Q: What does PBE give for cubic SrF2 (space group Fm-3m)?
A: The VRH shear modulus G is 32.01 GPa, the isotropic Young's modulus in the Voigt–Reuss–Hill (VRH) scheme is 82.51 GPa, the elastic modulus C11 is 116.6 GPa, the elastic modulus C12 is 39.35 GPa and the elastic modulus C44 is 28.23 GPa.
Experimentally, SrF2 (Fm-3m) has a shear modulus of 34.6 GPa (300 K, Hill average of single-crystal elastic constants), a Young's modulus of 89.8 GPa (260 K, Hill average of single-crystal elastic constants), a C11 of 123.5 GPa (fluorite, single crystal, 300 K, ultrasonic), a C12 of 45 GPa (cubic, single crystal, 298 K) and a C44 of 31 GPa (single crystal).

Q: What does MACE-MPA-0 (machine-learned potential) give for Al₃BP₂As₂ (space group Pmm2)?
A: The VRH shear modulus G is 39.77 GPa, the isotropic Young's modulus in the Voigt–Reuss–Hill (VRH) scheme is 104.3 GPa, the Poisson's ratio (Voigt–Reuss–Hill average) is 0.311, the empirically predicted hardness HV is 6.005 GPa, the longitudinal sound speed in the polycrystalline material is 6.726 km/s and the transverse elastic wave velocity in the polycrystal is 3.524 km/s.

Task: estimate the Stillinger-Weber (force field) result for ordered Hg₀.₂₅Zn₀.₇₅Se (space group P3m1).
Answer: VRH shear modulus G 25.21 GPa, isotropic Young's modulus in the Voigt–Reuss–Hill (VRH) scheme 66.56 GPa, elastic modulus C11 104.3 GPa, elastic modulus C12 47.43 GPa, elastic modulus C13 40.06 GPa and elastic modulus C33 92.69 GPa

Task: estimate the SevenNet-0 (machine-learned potential) result for NbTi₃O₈ (niobium titanium oxide) (space group C222).
Answer: VRH shear modulus G 36.84 GPa and isotropic Young's modulus in the Voigt–Reuss–Hill (VRH) scheme 102.5 GPa

Task: estimate the SevenNet-l3i5 (machine-learned potential) result for Lu3InGaN5 (space group R3m).
Answer: VRH shear modulus G 81.48 GPa, isotropic Young's modulus in the Voigt–Reuss–Hill (VRH) scheme 214.2 GPa, elastic modulus C11 324.2 GPa, elastic modulus C12 153.4 GPa, elastic modulus C13 112.0 GPa and elastic modulus C33 327.8 GPa

Task: estimate the SevenNet-l3i5 (machine-learned potential) result for HfZrGe₂O₈ (space group C222).
Answer: VRH shear modulus G 52.68 GPa and isotropic Young's modulus in the Voigt–Reuss–Hill (VRH) scheme 142.8 GPa

Q: What does rigid-ion Morse (force field) give for inverse spinel magnesium orthostannate (space group Imma)?
A: The VRH shear modulus G is 63.04 GPa, the isotropic Young's modulus in the Voigt–Reuss–Hill (VRH) scheme is 164.6 GPa, the Poisson's ratio (Voigt–Reuss–Hill average) is 0.306, the longitudinal sound speed in the polycrystalline material is 6.909 km/s, the transverse elastic wave velocity in the polycrystal is 3.655 km/s and the θD from the mean sound velocity is 536.9 K.
Experiment gives Mg2SnO4 (spinel, Fd-3m) a longitudinal speed of sound of 6.83 km/s (polycrystal) and a transverse speed of sound of 3.91 km/s (polycrystal).

Task: estimate the PET-MAD-S 1.6 (machine-learned potential) result for AgSn2As2 (space group R-3m).
Answer: VRH shear modulus G 10.71 GPa, isotropic Young's modulus in the Voigt–Reuss–Hill (VRH) scheme 29.99 GPa, elastic modulus C11 89.31 GPa, elastic modulus C12 40.59 GPa, elastic modulus C13 33.04 GPa and elastic modulus C33 66.56 GPa

Task: estimate the PBE result for ordered TaAs₀.₅P₀.₅ (space group Imm2).
Answer: VRH shear modulus G 106.7 GPa and isotropic Young's modulus in the Voigt–Reuss–Hill (VRH) scheme 269.5 GPa

Q: What does MACE-MPA-0 (machine-learned potential) give for intermetallic W₂PtAl₅ (space group P4/mmm)?
A: The VRH shear modulus G is 37.04 GPa, the isotropic Young's modulus in the Voigt–Reuss–Hill (VRH) scheme is 104.2 GPa, the elastic modulus C11 is 219.4 GPa, the elastic modulus C12 is 218.7 GPa, the elastic modulus C13 is 125.3 GPa and the elastic modulus C33 is 292.1 GPa.

Task: estimate the SevenNet-0 (machine-learned potential) result for SrCaTa2O6 (space group Amm2).
Answer: VRH shear modulus G 52.08 GPa, isotropic Young's modulus in the Voigt–Reuss–Hill (VRH) scheme 137.7 GPa, Poisson's ratio (Voigt–Reuss–Hill average) 0.322, longitudinal sound speed in the polycrystalline material 5.071 km/s, transverse elastic wave velocity in the polycrystal 2.601 km/s and θD from the mean sound velocity 372.4 K

Q: What does r2SCAN give for CuAu-I ordered In₀.₅Ga₀.₅As?
A: The VRH shear modulus G is 36.16 GPa, the isotropic Young's modulus in the Voigt–Reuss–Hill (VRH) scheme is 91.28 GPa, the energy relative to the P3m1 phase is -19.87 meV atom⁻¹, the Poisson's ratio (Voigt–Reuss–Hill average) is 0.262 and the empirically predicted hardness HV is 5.460 GPa.

Task: estimate the PET-OMat-S (machine-learned potential) result for RuIr2TaO8 (space group Cmm2).
Answer: VRH shear modulus G 91.48 GPa, isotropic Young's modulus in the Voigt–Reuss–Hill (VRH) scheme 243.9 GPa, Poisson's ratio (Voigt–Reuss–Hill average) 0.333, longitudinal sound speed in the polycrystalline material 6.113 km/s, transverse elastic wave velocity in the polycrystal 3.059 km/s and θD from the mean sound velocity 456.0 K

Q: What does PET-OMat-S (machine-learned potential) give for GdPtHgAg (space group F-43m)?
A: The VRH shear modulus G is 5.99 GPa, the isotropic Young's modulus in the Voigt–Reuss–Hill (VRH) scheme is 17.54 GPa, the elastic modulus C11 is 82.89 GPa, the elastic modulus C12 is 80.06 GPa, the elastic modulus C44 is 13.91 GPa and the Poisson's ratio (Voigt–Reuss–Hill average) is 0.464.

Task: estimate the PBEsol result for Sn₃SeTe₂ (space group P-3m1).
Answer: VRH shear modulus G 30.65 GPa, isotropic Young's modulus in the Voigt–Reuss–Hill (VRH) scheme 76.25 GPa, elastic modulus C11 89.22 GPa, elastic modulus C12 22.82 GPa, elastic modulus C13 37.87 GPa and elastic modulus C33 71.25 GPa

Q: What does PBE give for InAs (indium monoarsenide) (space group Pa-3)?
A: The VRH shear modulus G is 25.52 GPa, the isotropic Young's modulus in the Voigt–Reuss–Hill (VRH) scheme is 65.07 GPa, the elastic modulus C11 is 81.47 GPa, the elastic modulus C12 is 31.52 GPa, the elastic modulus C44 is 25.89 GPa and the Poisson's ratio (Voigt–Reuss–Hill average) is 0.275.
As measured, InAs (F-43m) has a shear modulus of 28 GPa, a Young's modulus of 76 GPa (polycrystal) and a Poisson's ratio of 0.3.